Simulation summary

formula	case	functional	site spin magnetisation (Voronoi-cell integration) [electrons]
c-silicon	Ga–C complex (Ga(Si)–C(i)), charge 0, spin 1/2, about C2v symmetry, nucleus: Si with 4 Si at 2.34 to 2.36 Å, 5.25 Å from the atom with the most spin, mean of 4 alike	DD-PBE0 on HSE06 geometries	0.013